Crystal  Case  Theory  Remark  Result
surface-hydroxylated m-HfO$_2$(-111) (2.3 OH_t and 2.3 OH_br per nm²)  surface O atom (bonded to 2 H and Hf; donating an H bond to O; 0.1 Å above the adsorbate-free surface's top heavy atom) beside intact adsorbed SnCl4, surface coverage 0.76 nm⁻²  r2SCAN ΔSCF on r2SCAN+rVV10 geometries  its lab check passed, but had no case like this; a bond of the surface opens  O 1s binding energy (referenced to the vacuum level of the adsorbate-free surface, calibrated to one measured line) 538.83 eV; O 1s binding energy shift relative to the substrate peak 3.62 eV; O 1s CLS in the initial-state approximation, relative to the substrate peak 1.82 eV; final-state (screening) contribution to the O 1s binding energy shift from the substrate line 1.80 eV
hexagonal La$_2$O$_3$ with a bare (0001) surface  surface O atom (bonded to 4 La; 1.1 Å below the adsorbate-free surface's top heavy atom) beside reacted SiHCl3 (split into Cl2HSi (on La and O) and Cl (on La)), surface coverage 0.83 nm⁻²  PBEsol ΔSCF on r2SCAN+rVV10 geometries  its lab check passed, but had no case like this; other products may be lower; a little less sure, as it converged slowly  O 1s binding energy (referenced to the vacuum level of the adsorbate-free surface, calibrated to one measured line) 533.24 eV
α-cristobalite SiO2(101) with 4.9 single silanols per nm²  surface O atom (bonded to H and Si, and to V of the adsorbate; level with the adsorbate-free surface's top heavy atom) beside the adsorbed product of the step O-VCl3* + H2O + H2O → O-VCl2(OH)* + HCl + H2O (earlier: VCl4 binds at O-H and loses Cl as HCl), coverage 0.61 per nm²  PBEsol ΔSCF on r2SCAN+rVV10 geometries  its lab check passed, but had no case like this; the product may have lower forms  O 1s binding energy (referenced to the vacuum level of the adsorbate-free surface, calibrated to one measured line) 539.27 eV; O 1s binding energy shift relative to the substrate peak 1.33 eV
bare (010) face of beta-Ga$_2$O$_3$  surface O atom (bonded to Ga, and to W of the adsorbate; 0.7 Å above the adsorbate-free surface's top heavy atom) beside reacted WF6 (split into F5W (on Ga and O) and F (on Ga)), surface coverage 0.73 nm⁻²  HSE06 ΔSCF on r2SCAN+rVV10 geometries  its lab check passed, but had no case like this; the surface is metastable, as it has a lower form; other products may be lower  O 1s binding energy (referenced to the vacuum level of the adsorbate-free surface, calibrated to one measured line) 537.45 eV; O 1s binding energy shift relative to the substrate peak 1.16 eV
amorphous Al$_2$O$_3$ surface with OH at an areal density of 7.2 nm⁻²  surface O atom (bonded to H and Al, and to Zr of the adsorbate; 0.2 Å above the adsorbate-free surface's top heavy atom) beside reacted Zr(NMe2)4 (turned into C8H25N4Zr (with H from the slab, on O)), surface coverage 0.45 nm⁻²  PBEsol ΔSCF on r2SCAN+rVV10 geometries  its lab check passed, but had no case like this; one small patch, and a learned potential made the glass; the surface is metastable, as it has a lower form; other products may be lower  O 1s binding energy (referenced to the vacuum level of the adsorbate-free surface, calibrated to one measured line) 537.05 eV; O 1s binding energy shift relative to the substrate peak 1.00 eV
clean, distorted cubic TaN(100) surface  O atom (bonded to N, and to Ta of the surface) of intact adsorbed NO, surface coverage 0.65 nm⁻²  PBEsol ΔSCF on r2SCAN+rVV10 geometries  its lab check passed, but had no case like this; the thin slab distorts; the surface is metastable, as it has a lower form; the slab is probably too thin, so it may be 0.4 eV off; a bond of the surface opens  O 1s BE (vs. E$_F$, one-point calibration to experiment) 532.00 eV
hydroxylated w-ZnO(0001) with a bridging OH coverage of 5.6 nm⁻²  surface O atom (bonded to H and Zn, and to Al of the adsorbate; donating an H bond to O; 0.6 Å above the adsorbate-free surface's top heavy atom; one of 2 alike) beside reacted AlCl3 (split into AlCl2 (on O and Zn) and Cl (on Zn)), surface coverage 0.92 nm⁻²  HSE06 ΔSCF on r2SCAN+rVV10 geometries  its lab check passed, but had no case like this; the slab has an unscreened polarization field; the slab's own field lowers the top's lines by roughly 0.2 eV against the substrate's; other products may be lower  O 1s binding energy (referenced to the vacuum level of the adsorbate-free surface, calibrated to one measured line) 534.89 eV; O 1s binding energy shift relative to the substrate peak 1.78 eV
W(001)/orthorhombic Hf$_{0.5}$Zr$_{0.5}$O$_2$/W(001) stack with 6.0 extra O atoms per nm²  O atom (bonded to 2 W at 2.03 to 2.45 Å and 2 Hf at 2.12 to 2.35 Å; 2.4 Å from the defect's centre; 1.7 Å into the orthorhombic Hf0.5Zr0.5O2 from the electrode's outer plane that the polarization points away from) at interstitial H (0.9 Å outside the electrode's outer plane that the polarization points away from) in a stack  PBEsol ΔSCF on r2SCAN geometries  atoms' shifts narrowly missed their lab check; one small model of the interface; the stack has a lower, rebuilt form; the oxide's binding energies are probably too high  O 1s core-electron binding energy (CEBE) from the Fermi level, with one-line calibration to experiment 530.29 eV
hydroxylated anatase TiO$_2$(001) at a terminal OH coverage of 4.7 nm⁻²  surface O atom (bonded to Ti; accepting an H bond from N, accepting 2 H bonds from O; 0.2 Å below the adsorbate-free surface's top heavy atom) beside reacted HNMe2 (turned into C2H8N (with H from the slab, with no bond to the surface)), surface coverage 0.78 nm⁻²  PBEsol ΔSCF on r2SCAN+rVV10 geometries  the real surface's full reconstruction is left out; other products may be lower  O 1s binding energy (referenced to the vacuum level of the adsorbate-free surface, calibrated to one measured line) 535.44 eV; O 1s binding energy shift relative to the substrate peak -0.25 eV
hydroxylated (-111) surface of monoclinic ZrO$_2$ with 4.5 bridging OH groups per nm²  surface O atom (bonded to H and Zr, and to Zn of the adsorbate; 0.4 Å above the adsorbate-free surface's top heavy atom) beside intact adsorbed ZnEt2, surface coverage 0.75 nm⁻²  HSE06 ΔSCF on r2SCAN+rVV10 geometries  its lab check passed, but had no case like this; a bond of the surface opens  O 1s binding energy (referenced to the vacuum level of the adsorbate-free surface, calibrated to one measured line) 535.87 eV; O 1s binding energy shift relative to the substrate peak 1.24 eV
Si(100)-(2×1), with one OH and one H on each dimer, and every OH on the same side of the row  O atom (in C4H12O4Ti; bonded to C and Ti; one of 2 alike) of reacted Ti(OMe)4 (turned into C4H13O5Ti (with OH from the slab, on Si)), coverage 0.85 per nm²  r2SCAN ΔSCF on r2SCAN+rVV10 geometries  its lab check passed, but had no case like this; the surface is metastable, as it has a lower form; other products may be lower  O 1s binding energy (referenced to the vacuum level of the adsorbate-free surface, calibrated to one measured line) 536.22 eV
O(2×2)/Ru(0001) surface with hcp-site O at 1/4 ML coverage  surface O atom (bonded to 2 Ru, and to Si of the adsorbate; 0.6 Å above the adsorbate-free surface's top heavy atom) beside reacted SiH2(NEt2)2 (split into C8H20N2Si (on O and Ru) and 2 × H (on Ru)), surface coverage 0.57 nm⁻²  PBEsol ΔSCF on r2SCAN+rVV10 geometries  its lab check passed, but had no case like this; other products may be lower  O 1s BE (vs. E$_F$, one-point calibration to experiment) 530.03 eV
bare Si$_{0.5}$Ge$_{0.5}$(100) slab with surface dimers buckled in a p(2 × 2) pattern  O atom (bonded to 2 H, and to Si of the surface) of intact adsorbed H2O, surface coverage 0.82 nm⁻²  r2SCAN ΔSCF on r2SCAN+rVV10 geometries  one random arrangement of the alloy  O 1s binding energy (referenced to the vacuum level of the adsorbate-free surface, calibrated to one measured line) 539.90 eV